First-principles data

When Fm-3m NdS(100) on I-42d AgGaS2(101) is calculated with r²SCAN+rVV10, the closest atomic contact across the interface is 2.85 Å and the interface dipole potential step ΔV is -2.70 eV.
When Ti2AlN(10-10) [P63/mmc]/SrNiF6(11-20) [R-3m] is calculated with r²SCAN+rVV10, the closest atomic contact across the interface is 1.79 Å and the interface dipole potential step ΔV is -3.42 eV.
When Ir2Si(010) [Pnma]/LaSb5O12(10-14) [R-3m] is calculated with r²SCAN+rVV10, the closest atomic contact across the interface is 1.60 Å and the interface dipole potential step ΔV is -0.09 eV.
When NbAs2(20-1) [C2/m]/InGaZnO4(11-20) [R3m] is calculated with r²SCAN+rVV10, the closest atomic contact across the interface is 1.83 Å and the interface dipole potential step ΔV is 0.65 eV.